Simulation summary

| formula | case | theory | remark | result |
|---|---|---|---|---|
| unpassivated Si(100) reconstructed into asymmetric dimers with p(2×2) periodicity | band of the skeletal bend at N bonded to two C and Si (mixed with the motion of the slab's own bonds; skeletal bend at Si bonded to N and three Si; the lower in wavenumber of 2 such; one mode per cell) at the reacting site after the step Hf(NEtMe)4 → Hf(NEtMe)3* + NEtMe*, cell area 1.2 nm² | r²SCAN+rVV10 | the product may have lower forms; less sure, as it couples to atoms that were held | harmonic vibrational frequency 373 cm⁻¹ |
| V_O near the SiO₂/GaN interface on the polar faces of GaN | 5.9 Å into amorphous SiO₂ from interface 2 (N face, (0001̄), of GaN), site bonded to 2 Si | DFT-r2SCAN | one site in one model; shallow levels aren't counted; includes a wider rearrangement of the stack | equilibrium charge state with E_F = E_VBM of GaN 2 e; stable charge state for the Fermi level at the GaN conduction band minimum 0.00 e |